DFT-r2SCAN run on monoclinic NaBa2(HF2)F4 [C2/m, no. 12] finished: net magnetization = 0.00 μB/atom
r2SCAN+U run on LiNiO2 [P21/c] finished: harmonic volumetric heat capacity at 298 K (r2SCAN+U) = 3.77 MJ/(m³·K)
Boltzmann equation in r2SCAN, with Bi's mass set to 138.9 run on alpha-BiTaO4, temperature: 300, mass of: Bi, mass: 138.9 finished: relative coherence contribution to the lattice thermal conductivity at room temperature (BTE, r2SCAN, one element's mass changed) = 18 %, four-phonon contribution to the total scattering rate of heat-carrying phonons at room temperature with one element's mass modified (BTE, r2SCAN) = 9 %, phonon mean free path at 50% cumulative lattice thermal conductivity at room temperature (BTE, r2SCAN, one element's mass changed) = 7.6 nm
DFT-PBEsol run on orthorhombic LuReB4 (lutetium rhenium boride) [Cmmm, no. 65] finished: computed bandgap = 0.00 eV